First-principles data

Q: What does PET-OMat-S (machine-learned potential) give for Al1 Ga1 N1 P1 (Pmc2₁)?
A: The min. optical phonon freq. at Γ (imag. as negative) is 106.8 cm⁻¹.

Task: estimate the PET-OMat-S (machine-learned potential) result for Ta3Si3C5 (Cm).
Answer: min. optical phonon freq. at Γ (imag. as negative) 98.31 cm⁻¹